Computed values

[r²SCAN] Ba₁₂Pd₆Sb (Im3̄): mean atomic volume = 39 A^3/atom
[r²SCAN] Mn₂Pd₄SnSb (R3̄m): mean atomic volume = 16 A^3/atom